Simulation summary

formula, space group, system, theory, remark, result
WGeSi, Cmcm, +2% biaxial strain in the (010) plane, DFT-PBE, doubtful, density of states N(E) averaged over approximately E_F ± 0.2 eV 0.166 states/eV per atom
GdAlO3 (gadolinium aluminum oxide), No. 156, -, rigid-ion Morse (force field), doubtful: it relaxed to a cell whose proportions differ from the given one's by over 8%, wavenumber of the lowest-lying optical phonon at the Brillouin zone centre (negative if imaginary) 142.6 cm^-1
LuGaAl2O6 (lutetium gallium aluminum oxide), No. 146, -, DFT-r2SCAN, -, average electron effective mass 0.38 m₀
CaHBr, P4/nmm, -1% biaxial strain in the (001) plane, GW (G0W0@PBE), -, computed band-gap energy 6.29 eV
N2SiZn, No. 156, uniaxially strained by +2% along [0001], PET-MAD-S 1.6 (machine-learned potential), -, E(ε) − E(0) 4.829 meV per atom; σ_uniaxial (tensile > 0) 7.235 GPa
antifluorite Li2Se, No. 225, -, PET-OMAD-S+D3(BJ) (machine-learned potential), -, longitudinal sound speed in the polycrystalline material 4.859 km/s; polycrystalline transverse sound velocity 2.982 km/s; Θ_D (elastic) 385.6 K
In4AlN5 (indium aluminum nitride), No. 12, (001)-plane biaxial strain: +1%, PBE+D3, -, computed smallest direct gap 0.761 eV
MgHgI4 (magnesium mercury iodide), No. 115, (001)-plane biaxial strain: +0.75%, optB88-vdW, without LO-TO splitting, highest Γ-point phonon frequency 302 cm^-1